| crystal | theory | remark | binding energy Eb [meV Å⁻²] | interlayer distance [Å] | interface dipole Δ [eV] |
|---|---|---|---|---|---|
| 2D heterostructure W0.75Mo0.25Te2/molybdenum diselenide | r²SCAN+rVV10 | - | 17.4 | 3.69 | -0.0921 |
| 2D heterostructure MoSSe/In2Se3-tet | r²SCAN+rVV10 | - | 14.6 | 3.53 | 0.0128 |
| 2D heterostructure WTeS/gallium selenide | r²SCAN+rVV10 | - | 14.9 | 3.37 | 0.0592 |
| 2D heterostructure ZnPS3/tin monosulfide | r²SCAN+rVV10 | - | 15.2 | 3.47 | -0.0680 |
| 2D heterostructure scandium oxybromide/molybdenum ditelluride | r²SCAN+rVV10 | - | 11.9 | 3.73 | -0.0661 |
| 2D heterostructure MoSeTe/tungsten disulfide | r²SCAN+rVV10 | - | 17.7 | 3.68 | -0.0857 |
| WSTe on PtS2 | r²SCAN+rVV10 | unreliable, as it has next to no gap | 16.7 | 3.62 | -0.227 |
| 2D heterostructure gallium(II) sulfide/In2Se3-tet | r²SCAN+rVV10 | - | 12.0 | 3.48 | -0.0360 |
| 2D heterostructure tungsten ditelluride/zirconium disulfide | r²SCAN+rVV10 | unreliable, as it has next to no gap | 16.0 | 3.56 | -0.286 |
| 2D heterostructure PtTeSe/W0.25Mo0.75Se2 | r²SCAN+rVV10 | - | 16.1 | 3.44 | 0.0899 |
| 2D heterostructure MoTeS/platinum diselenide | r²SCAN+rVV10 | - | 16.4 | 3.34 | 0.0686 |
| MgAl2S4 on In2Se3-tet | r²SCAN+rVV10 | - | 11.7 | 3.57 | -0.0572 |
| 2D heterostructure WSi2N4/WSTe | r²SCAN+rVV10 | - | 19.7 | 3.60 | -0.131 |
| 2D heterostructure platinum diselenide/tungsten diselenide | r²SCAN+rVV10 | - | 16.1 | 3.54 | 0.0991 |
| WSi2N4 on Mo0.75W0.25Te2 | r²SCAN+rVV10 | - | 18.5 | 3.61 | -0.157 |
| GaS on arsenene | r²SCAN+rVV10 | - | 11.5 | 3.63 | -0.0789 |